{"compound": "Cs2FI", "space_group": "P4/mbm", "method": "GGA-PBEsol", "formation energy [eV/atom]": -2.13}
{"compound": "clinopyroxene MgGeO3", "space_group": "C2/c", "method": "DFT-LDA", "remark": "doubtful: it includes the strain energy of another functional's geometry", "formation energy [eV/atom]": -2.47, "lab value": "MgGeO3 (phase not stated): formation enthalpy = -2.5046 eV/atom (298 K)"}